AsTe2 (P21) was studied in r²SCAN+D3(BJ), where its mean distance from the Te site to its first shell of neighbours equals 2.662 Å.
Bi₂OTe₂ (C2/m, monoclinic) was studied in r²SCAN+D3(BJ), where its mean distance from the Te site to its first shell of neighbours equals 3.010 Å.
Within r²SCAN+D3(BJ), B₂S₂Te₉ (C2, monoclinic) is found to have a mean distance from the Te site to its first shell of neighbours of 2.481 Å.
Within DFT (r2SCAN), Ba₂Bi₂O₂Te₃ (C2/m, monoclinic) is found to have a mean distance from the Te site to its first shell of neighbours of 3.400 Å.
Be₂ZnCdTe₄ (Pm, monoclinic) was studied in DFT (r2SCAN), where its mean distance from the Te site to its first shell of neighbours equals 2.589 Å.
Within DFT (r2SCAN), Pb2GeSiTe8 (C2/m) is found to have a mean distance from the Te site to its first shell of neighbours of 3.001 Å.